Simulation summary

PBEsol run on SnGe2 in #119 finished: average DOS within approximately ±0.2 eV of the Fermi level = 0.069 states/eV per atom
r2SCAN run on Y5PdIn4(101) surface in #123, 6.9 Å thick layer finished: specific surface energy = 1.15 J m-2
DD-r²SCANH run on thortveitite (scandium disilicate), C-for-Si substitution (C(Si)), 1 out of 6 finished: computed widest band gap in the vicinity of the Fermi level = 7.718 eV, computed gap between the highest occupied and lowest unoccupied levels = 7.718 eV
PBEsol run on AgCuTl2Cl6 in #139, neutral Tl-on-Cl antisite (Tl(Cl)) (site 2 of 2), supercell of 30 atoms finished: average DOS within approximately ±0.4 eV of the Fermi level = 0.244 states/eV per atom
PET-MAD-S 1.6 (machine-learned potential) run on Mg3La3Pt2Pd in #189 (remark: without LO-TO splitting) finished: top zone-centre optical mode = 253 cm^-1
HSE06 run on ordered MnClBr0.5I0.5 in #8, neutral Br-on-I antisite (Br(I)), supercell of 24 atoms finished: computed widest band gap in the vicinity of the Fermi level = 3.506 eV, computed gap between the highest occupied and lowest unoccupied levels = 3.506 eV, total spin magnetic moment of the cell = 0.000 μ_B, maximum local spin moment = 4.630 μ_B
r2SCAN run on BaSr5TiO8 in #71, widely separated impurity pair finished: computed widest band gap in the vicinity of the Fermi level = 3.253 eV, computed gap between the highest occupied and lowest unoccupied levels = 3.253 eV
HSE06 run on KNaS in P4/nmm, neutral K vacancy, 24-atom cell finished: total spin magnetic moment of the cell = 1 μ_B
AM05 run on MgLaAu2Zn2(10-10) surface in #164, 15.5 Å thick layer finished: workfunction = 3.69 eV
HSE06 run on Pd5HgP in #123 finished: average DOS within approximately ±0.4 eV of the Fermi level = 0.281 states/eV per atom
PBEsol run on Cd2SnS4 in #121 finished: m_e* = 0.21 m₀
HSE06 run on Mo2Zn, (10-10)-oriented slab, thickness ≈ 12 Å, indexed as {211} in the underlying cubic cell, Al substituted for the outermost Mo (remark: doubtful) finished: workfunction = 4.62 eV
r2SCAN run on Rh7Ni in #225 finished: average DOS within approximately ±0.4 eV of the Fermi level = 1.169 states/eV per atom, electron spin polarization in an energy window around E_F = -7.78 %, maximum local spin moment = 1.140 μ_B
r2SCAN run on Ba2AgSi, (11-20)-oriented slab, thickness ≈ 9 Å, indices referred to the ordered cell (remark: doubtful: a missing or small moment may come from starting with too little spin, or none) finished: computed bandgap energy = 0.00 eV
LDA run on Ba2RhIr3Sn4 in #115 finished: average DOS within approximately ±0.4 eV of the Fermi level = 0.651 states/eV per atom
HISS run on Ni2CuIn2, (11-20)-oriented slab, ca. 8 Å thick, in the ordered crystal's own setting, outermost In sites occupied by Al finished: workfunction = 4.44 eV